Calculated properties

MgNbB4 [Immm] (spin-orbit: if heavy) was studied in r²SCAN with the coupling to phonons, where its r2SCAN electronic specific heat coefficient γ, including any spin-orbit correction equals 3.46 mJ/(mol K²). Within r²SCAN with the coupling to phonons, Ti<sub>2</sub>GeSi<sub>3</sub> [#20] is found to have a r2SCAN electronic specific heat coefficient γ, including any spin-orbit correction of 6.88 mJ/(mol K²).